First-principles data

## clean TiN(100), surface Ti atom (bonded to 5 N, and to I of the adsorbate; 0.1 Å below the adsorbate-free surface's top heavy atom) beside intact adsorbed EtI, coverage 0.86 per nm²
RPBE ΔSCF on r2SCAN+rVV10 geometries results
remark: its lab check passed, but had no case like this
E_B(Ti 2p3/2) − E_B(substrate Ti 2p3/2): 0.06 eV

## bare (001) surface of C54-TiSi2, surface Ti atom (bonded to H and 8 Si; level with the adsorbate-free surface's top heavy atom) beside intact adsorbed trisilylamine, coverage 0.64 per nm²
PBEsol ΔSCF on r2SCAN+rVV10 geometries results
remark: its lab check passed, but had no case like this; the thin slab distorts; the surface is metastable, as it has a lower form; at best metastable, as a reacted form is lower; a bond of the surface opens
E_B(Ti 2p3/2) − E_B(substrate Ti 2p3/2): 0.30 eV

## (2×2)-O_hcp/Ru(0001) at θ_O = 0.25, Ti atom (bonded to 4 I, and to O and 2 Ru of the surface) of intact adsorbed TiI4, coverage 0.99 per nm²
r2SCAN ΔSCF on r2SCAN+rVV10 geometries results
remark: not checked against measurements; partly dissociated, with a bond stretched by over 18%; at best metastable, as a reacted form is lower; a bond of the surface opens; less sure for a transition metal in a compound
core-level Ti 2p3/2 binding-energy shift (relative to Ti bonded to 4 I in gaseous titanium tetraiodide, after adding the adsorbate-free surface's work function): -2.99 eV
initial-state part of the Ti 2p3/2 shift (relative to Ti bonded to 4 I in gaseous titanium tetraiodide, after adding the adsorbate-free surface's work function): -0.38 eV
final-state (screening) part of the Ti 2p3/2 shift (relative to Ti bonded to 4 I in gaseous titanium tetraiodide, after adding the adsorbate-free surface's work function): -2.61 eV

## hydroxylated anatase TiO2(001) surface (4.7 terminal OH/nm²), Ti atom (in C9H21O6Ti; bonded to 3 O, and to 2 O of the surface) of the adsorbed product of the step O-Ti(OiPr)3* + O3 → O-Ti(OiPr)2(OCMe2-OOOH)* (earlier: Ti(OiPr)4 binds at O-H and loses OiPr as iPrOH), coverage 0.78 per nm²
r2SCAN ΔSCF on r2SCAN+rVV10 geometries results
remark: not checked against measurements; the real surface's full reconstruction is left out; the product may have lower forms; less sure for a transition metal in a compound
core-level Ti 2p3/2 binding-energy shift (relative to Ti bonded to 4 O in gaseous Ti(OiPr)4): 0.34 eV
initial-state part of the Ti 2p3/2 shift (relative to Ti bonded to 4 O in gaseous Ti(OiPr)4): 1.47 eV
final-state (screening) part of the Ti 2p3/2 shift (relative to Ti bonded to 4 O in gaseous Ti(OiPr)4): -1.13 eV

## Mo(110)-(2×1)-O (θ = 1/2, 3-fold hollow sites), Ti atom (in C6H18N3Ti; bonded to 3 N, and to 2 O of the surface) of the adsorbed product of the step Ti(NMe2)4 → Ti(NMe2)3* + NMe2*, coverage 0.89 per nm²
RPBE ΔSCF on r2SCAN+rVV10 geometries results
remark: not checked against measurements; the product may have lower forms; less sure for a transition metal in a compound
core-level Ti 2p3/2 binding-energy shift (relative to Ti bonded to 4 N in gaseous Ti(NMe2)4, after adding the adsorbate-free surface's work function): -0.23 eV

## α-cristobalite SiO2(101) with 4.9 Q³ silanols/nm², Ti atom (bonded to 4 F, and to 2 O of the surface) of intact adsorbed TiF4, coverage 0.61 per nm²
r2SCAN ΔSCF on r2SCAN+rVV10 geometries results
remark: not checked against measurements; less sure, as electrons probably drifted into a level that the hole pulls down; less sure for a transition metal in a compound
Ti 2p3/2 CLS relative to Ti coordinated to 4 F in an isolated TiF4 molecule: -1.46 eV
final-state component ΔE_final of the Ti 2p3/2 shift from Ti bonded to 4 F in TiF4 gas: -1.38 eV